Simulation summary

crystal; space group; case; theory; remark; result; expt.
WCo2Ni; No. 119; -; r²SCAN-L; -; net spin moment 0.41 Bohr magnetons per atom; -
MgTi2C; R3m; -; RPA@PBEsol; doubtful: it includes the strain energy of another functional's geometry; ΔHf -0.48 eV/atom; -
BaHgAsF; P4/nmm; -; PET-MAD-S 1.6 (machine-learned potential); -; K0 42 GPa; -
YAg; No. 63; -; DFT (PBEsol); -; "D(E) averaged from about 0.2 eV below to about 0.2 eV above EF 0.907 states/eV per atom; average Fermi velocity 3.113 10⁵ m/s"; -
GaIn3N3As; No. 156; -; SevenNet-l3i5 (machine-learned potential); -; K0 87 GPa; -
TaNbCo4; P63mc; spins alternating (11-20) planes; DFT (PBEsol); -; net spin moment 0.04 Bohr magnetons per atom; -
Ti2RuNiBi2; No. 122; -; DFT (PBEsol); -; calculated lowest direct bandgap 0.576 eV; -
AlTaNi2; No. 123; -; r2SCAN meta-GGA; -; "crystal density 10.51 g cm⁻³; average nearest-neighbor distance 2.513 angstrom; lattice parameter a 2.799 angstrom; c 6.559 angstrom; ⟨dNN⟩ (Al site, 14-fold coordination) 2.669 angstrom"; -
chalcopyrite CuGaS2; I-42d; +1.5% uniaxial strain along [100], other dimensions held; PBEsol+D3(BJ); -; calculated Eg 0.73 eV; unstrained CuGaS2 (I-42d): band gap = 2.5 eV (77 K, direct, A transition, E parallel c, wavelength derivative reflectivity)
Sr2NbN3; No. 15; -; r2SCAN meta-GGA; -; harmonic average of the effective mass of holes over crystal directions 1.958 m_0; -
NbAl4; No. 87; -; optB88-vdW; -; D(E) averaged from about 0.2 eV below to about 0.2 eV above EF 0.554 states/eV per atom; -
NpAl3; Pm-3m; +4.5% uniaxial strain along [110], other dimensions held; DFT (PBEsol); not the ground state; net spin moment 0.98 Bohr magnetons per atom; -